Calculated properties

Task: estimate the HSE result for Si diffusion via the O–Si⁴⁺–O path around site 19 in a-SiO<sub>2</sub> model B (∠Si–O–Si = 127°, 144°).
Answer: final-state energy relative to the initial state of the hop 0.700 eV